First-principles data

formula	space group	system	method	remark	formation energy [eV]
tetragonal NiIr3Si2	P-4m2	neutral antisite Ir on the Si sublattice (Ir_Si), 24-atom cell, from the pure elements	PBEsol	-	3.68
monoclinic Al7Ag2Y2Sr	C2/m	neutral antisite Y on the Ag sublattice (Y_Ag), 36-atom cell, from the pure elements	PBEsol	-	1.32
orthorhombic Al2Ga3As3Sb2	Imm2	neutral native As interstitial (As_i), 30-atom cell, from the pure elements	r²SCAN+D3(BJ)	doubtful: it includes the strain energy of another functional's geometry	2.76
orthorhombic Al4TaTi	Cmcm	neutral H at an interstitial site (H_i), 36-atom cell, from the pure elements	HSE06	doubtful: it includes the strain energy of another functional's geometry	0.61